DFT results

r2SCAN predicts that hexagonal In3LaCa5 [P63/mcm] has an average Bader volume of Ca of 17.7 Å^3, an average Bader volume of La of 29.8 Å^3 and an average Bader volume of In of 56.7 Å^3.

r2SCAN predicts that MgPd4 [I4/m] has an average partial charge on magnesium by Bader partitioning of 1.61 e and an average partial charge on palladium by Bader partitioning of -0.40 e.